- LaTaO4 (No. 115), on the lattice of YTaO4: PBE lowest optical phonon frequency at Γ (imaginary shown as negative) -183.1 1/cm